| Crystal | Space group | System | Theory | Remark | Result |
|---|---|---|---|---|---|
| 4H-silicon carbide | - | O–C complex (O_i–C_i), 4H polytype, charge 0, C1 symmetry, local vibrational mode: the highest of 6 | r2SCAN | - | fractional contribution of the defect's carbon atom to the kinetic energy of the mode 0.69; proportion of the vibrational mode's kinetic energy localised on one carbon atom 1.52 Å from the defect's carbon 0.19; mode KE fraction on one Si (1.72 Å from defect C) 0.05; fractional contribution of the defect's oxygen atom to the kinetic energy of the mode 0.04; angle of the mode eigenvector to the crystallographic c axis at the defect's carbon atom 3 deg |
| IGZO | P2/m, monoclinic | H–Al complex (H_i–Al_Ga), Ga and Zn ordered in rows, charge +1, C1 but nearly Cs symmetry, local vibrational mode: the 3rd highest of 4 | r2SCAN | may lie within the host's longitudinal optical band | fractional contribution of the defect's aluminum atom to the kinetic energy of the mode 0.29; fraction of the mode's kinetic energy on an O atom 1.80 Å from the defect's Al (larger fraction of 2 such atoms) 0.25; KE(O)/KE(mode) for O at 1.80 Å from defect Al (lower ratio of 2 such atoms) 0.20; fractional contribution of the defect's hydrogen atom to the kinetic energy of the mode 0.07 |
| β-Si3N4 | P63/m | interstitial C, charge +3, Cs symmetry, local vibrational mode: the 2nd highest of 3 | r2SCAN | - | fractional contribution of the defect's carbon atom to the kinetic energy of the mode 0.62; mode kinetic energy fraction on N at 1.42 Å from the defect's C 0.18; fraction of the mode's kinetic energy on an N atom 1.44 Å from the defect's C (larger fraction of 2 such atoms) 0.05; KE(N)/KE(mode) for N at 1.44 Å from defect C (lower ratio of 2 such atoms) 0.04; angle of the mode eigenvector to the crystallographic c axis at the defect's carbon atom 86 deg |
| α-quartz silica | - | H–N complex (H_i–N_O), charge 0, C1 symmetry, local vibrational mode: the 3rd highest of 3, an asymmetric Si-N-Si stretch, in a phonon gap | r2SCAN | - | fractional contribution of the defect's nitrogen atom to the kinetic energy of the mode 0.42; fractional contribution of the defect's hydrogen atom to the kinetic energy of the mode 0.27; mode KE fraction on one Si (1.69 Å from defect N) 0.11; mode KE fraction on one Si (1.70 Å from defect N) 0.10; angle of the mode eigenvector to the crystallographic c axis at the defect's nitrogen atom 55 deg |
| HfO2 | Pca21 | interstitial H next to interstitial O, charge +1, at a 3-fold site of O, C1 symmetry, local vibrational mode: the 4th highest of 4, a bend or wag of H across its bond to O | r2SCAN | the structure may be metastable in r2SCAN; may lie within the host's longitudinal optical band | fractional contribution of the defect's hydrogen atom to the kinetic energy of the mode 0.81; mode kinetic energy fraction on O at 0.97 Å from the defect's H 0.03 |
| alpha-Al2O3 | R-3c | C on Al's site next to a vacancy of Al, charge -3, C3 symmetry, local vibrational mode: the 2nd highest of 2 | r2SCAN | - | highest single-atom kinetic energy fraction of the mode among 3 O neighbors at 1.39 Å from the defect C atom 0.26; KE(O)/KE(mode) for O at 1.39 Å from defect C (2nd highest ratio of 3 such atoms) 0.26; fraction of the mode's kinetic energy on an O atom 1.39 Å from the defect's C (3rd largest fraction among 3 such atoms) 0.26; fractional contribution of the defect's carbon atom to the kinetic energy of the mode 0.17 |
| diamond-cubic Ge | Fd-3m | Sb on Ge's site next to interstitial H, at the measured lattice, charge 0, C3v symmetry, local vibrational mode: the highest of 2, mainly a stretch of Ge-H | r2SCAN | the cell may be too small | fractional contribution of the defect's hydrogen atom to the kinetic energy of the mode 0.99; angle between ⟨111⟩ and the displacement of the defect H atom 0 deg |
| monoclinic ZrO2 | P21/c | interstitial H next to interstitial O, charge +1, at a 3-fold site of O, C1 symmetry, local vibrational mode: the highest of 3, mainly a stretch of O-H | r2SCAN | - | fractional contribution of the defect's hydrogen atom to the kinetic energy of the mode 0.94; mode kinetic energy fraction on O at 0.97 Å from the defect's H 0.06 |